DFT (r2SCAN) run on Y₆Fe₂Ga (Immm), (011) surface finished: surface energy = 1.19 J/m2
DFT (r2SCAN) run on ZnMnO₂ (P3m1), (10-10) surface finished: surface energy = 1.05 J/m2
DFT (r2SCAN) run on Si₃N₄ (Pmn2₁), (101) surface finished: surface energy = 2.49 J/m2 [measured: Si3N4 (phase not stated): mean surface energy = 1.8 J/m² (powder, clean, not oxidised)]
r2SCAN+rVV10 run on CrNb2Se4 (P-3m1), (0001) surface finished: surface energy = 0.21 J/m2
DFT (r2SCAN) run on LiAlH₄ (P2₁2₁2), (110) surface finished: surface energy = 0.46 J/m2
DFT-PBEsol run on Zr3V3C (Fd-3m), (110) surface finished: surface energy = 2.27 J/m2
r2SCAN+rVV10 run on AsF₅ (R32), (01-15) surface finished: surface energy = 0.06 J/m2
r2SCAN+rVV10 run on SrAgCuSiSe₄ (I-4), (001) surface finished: surface energy = 0.45 J/m2
DFT (r2SCAN) run on Cr3CoNiSiC (F-43m), (110) surface finished: surface energy = 2.55 J/m2
DFT (r2SCAN) run on Ti₃TcO₈ (C222), (111) surface finished: surface energy = 0.83 J/m2
DFT (r2SCAN) run on SrIn2Ge6As2 (P-3m1), (10-13) surface finished: surface energy = 0.72 J/m2
DFT (r2SCAN) run on Mn₃Pd (P6₃/mmc), (10-10) surface finished: surface energy = 1.65 J/m2
DFT (r2SCAN) run on Fe₇As₁₇ (C2/m), (24-1) surface finished: surface energy = 0.79 J/m2
DFT (r2SCAN) run on MgTi₄Fe₂ (I4/mmm), (110) surface finished: surface energy = 1.67 J/m2
DFT (r2SCAN) run on orthorhombic Bi₂SiO₅ (Cmc2₁), (010) surface finished: surface energy = 0.69 J/m2
DFT (r2SCAN) run on MnCo₃ (P6₃/mmc), (10-10) surface finished: surface energy = 1.89 J/m2